Crystal & Symmetry & Case & Functional & Remark & Result \\
\hline
GaAlB2N4 & R3m & - & DFT-PBEsol & - & hole effective mass (harmonic mean over directions) 0.634 m₀; VRH shear modulus G 136.4 GPa; Young's modulus E in the Hill approximation 346.7 GPa; C11 417.2 GPa; C12 174.3 GPa \\
Ge2Si2C & R3m & - & DFT (r2SCAN) & - & lattice parameter a 3.606 Å; unit-cell parameter c 45.09 Å; volumetric mass density 4.189 g cm⁻³; average distance from each atom to its closest neighbor 2.140 Å; shortest center-to-vertex distance in the Si coordination polyhedron 1.879 Å; maximum first-shell bond length around silicon 2.375 Å \\
zinc metastannate (ZnSnO3) & Amm2, orthorhombic & - & DFT (r2SCAN) & - & volume 16.6 Å3/atom \\
Mg2BeHgZn2Te6 & C2 & - & SCAN+rVV10 & - & hole effective mass (harmonic mean over directions) 0.295 m₀ \\
silicon ditelluride (SiTe2) & Ibam, orthorhombic & -1.5% biaxial strain in the (001) plane & vdW-DF-cx & - & volume 31.2 Å3/atom \\
Mg2GeSiAs4 & I-4, tetragonal & - & PET-OMat-S (machine-learned potential) & without LO-TO splitting & highest Γ-point phonon frequency 367 1/cm \\
ScTiIr2 & Cmmm, orthorhombic & on the lattice of ScHfIr2 & PBEsol+DMFT & - & theoretical Eg 0.00 eV \\
Ge2Si3C3 & P3m1 & +4.5% shear strain between [11-20] and [1-100] & PET-OMAD-S (machine-learned potential) & without LO-TO splitting & highest Γ-point phonon frequency 798 1/cm \\
V2MoAu & P4/mmm & - & DFT (r2SCAN) & - & electronic density of states near the Fermi level (within about 0.2 eV) 1.072 states/eV per atom; Fermi-surface average of vF 2.733 10⁵ m/s; Drude plasma energy ħω_p averaged over directions 4.491 eV; intraband plasma energy for polarisation parallel to the basal plane 4.468 eV; Drude plasma frequency for light polarized along c 4.537 eV; mean ρ0 × λ over crystal directions 8.274 10⁻¹⁶ Ω m² \\
YInSi2O7 & C2, monoclinic & - & DFT-PBEsol & - & formation energy -2.81 eV/atom \\
Hg2AsI2 & P-1, triclinic & at 2 GPa & PET-MAD-S 1.6+D3(BJ) (machine-learned potential) & without LO-TO splitting & highest Γ-point phonon frequency 250 1/cm \\
MgAg2SiSe4 & I-42m, tetragonal & - & hybrid DFT (HSE06) & - & formation energy -0.59 eV/atom \\